Computed values

1. bare tungsten(110), reaction [C4H10O3P]H* + Hf(NEtMe)4 → [C4H10O3P]Hf(NEtMe)3* + HNEtMe (Hf(NEtMe)4 = tetrakis(ethylmethylamido)hafnium) at a full inhibitor layer of butylphosphonic acid (bound by BuPO3H2 → PC4H10O3* + ½ H2; 5.4 per nm²), A = 1.48 nm², P = 10 Pa: transition-state theory on rev-vdW-DF2//r2SCAN+rVV10 (remark: not checked against measurements; from a constrained structure, not a true saddle; with estimated vibrations) kB T² d ln k/dT for the reaction from the adsorbed state at 250 °C 6.03 eV, log10(k/s⁻¹) from the adsorbed state at 250 °C -48.7, log10 γ (γ = reaction probability per collision) at 250 °C -64.2
2. gas-phase reaction Ga(iPr-fmd) → Ga + iPr-fmd, iPr-fmd: N,N'-diisopropylformamidinato: r2SCAN-D4//PBE0-D3(BJ) (remark: not checked against measurements) bond dissociation energy at 298 K (as an enthalpy) 341.2 kJ mol⁻¹